We ran LDA on a Mn-on-Si substitution in ordered Ge0.75Si0.25 (No. 12) (1 in 12) and found that its highest spin moment of any atom is 2.651 Bohr magnetons.

When the NbW2 (001) surface (No. 139) (19.4 Å film) is calculated with GGA-PBEsol, the work function Φ is 4.17 eV.

We ran WC on the InAlPSb (11-20) surface (No. 156) (6.4 Å film) (remark: doubtful: it includes the strain energy of another functional's geometry) and found that its surface energy σ is 0.41 J m⁻².

When the MgCdZnO3 (11-20) surface (No. 156) (8.4 Å film) is calculated with GGA-PBE, the CBM depth below vacuum is 4.38 eV.

We ran LDA on the γ-cuprous chloride (110) surface (5.6 Å film) and found that its CBM depth below vacuum is 4.14 eV.

We ran r²SCAN on LiScS2 (P-6m2) and found that its calculated minimum direct band gap is 1.291 eV.

We ran r²SCAN+D4 on a 2D slab of aluminum antimonide (AlSb) (No. 166) (2 layers) and found that its calculated bandgap energy is 0.00 eV. Experimentally, bulk AlSb (F-43m) has a band gap of 1.6 eV (300 K).

We ran BLYP on the SnSi2 (010) surface (No. 44) (12.3 Å film, hydrogen-capped) and found that its CBM depth below vacuum is 3.63 eV.